Computed values

At the r2SCAN+D4 level, Al7PSb6 in I-4m2 shows a CBM effective mass of 0.29 m_0.